Calculated properties

When AgCdInS3 (P1) is calculated with a fit to the RPA's screening (on r²SCAN's bands), the inverse screening length μ is 1.22 Å⁻¹. When monoclinic Cl4 N3 Na5 (C2/m) is calculated with a fit to the RPA's screening (on r²SCAN's bands), the inverse screening length μ is 1.26 Å⁻¹. When monoclinic Bi1 Br1 Cl5 Tl1 (C2/m) is calculated with a fit to the RPA's screening (on r²SCAN's bands), the inverse screening length μ is 1.17 Å⁻¹. We ran a fit to the RPA's screening (on r²SCAN's bands) on orthorhombic Ge1 Hg2 O4 (Fddd) and found that its inverse screening length μ is 1.36 Å⁻¹. When MgBrCl (P-3m1) is calculated with a fit to the RPA's screening (on r²SCAN's bands), the inverse screening length μ is 1.24 Å⁻¹. When monoclinic GaTe (C2/m) is calculated with a fit to the RPA's screening (on r²SCAN's bands), the inverse screening length μ is 1.17 Å⁻¹. We ran a fit to the RPA's screening (on r²SCAN's bands) on trigonal I1 Mg1 (P-3m1) and found that its inverse screening length μ is 1.06 Å⁻¹. We ran a fit to the RPA's screening (on r²SCAN's bands) on orthorhombic Cl4 Li2 Mg1 (Cmmm) and found that its inverse screening length μ is 1.30 Å⁻¹.